Calculated properties

| formula | symmetry | case | functional | lowest optical phonon at the zone centre (negative if imaginary) [cm⁻¹] |
|---|---|---|---|---|
| Hf2Ni2GeSi | Pmn21 | - | MACE-MPA-0 (machine-learned potential) | 76.92 |
| ThAl2 | P6/mmm | +1.2% uniaxial strain along [0001] | DFT-PBEsol | 143.7 |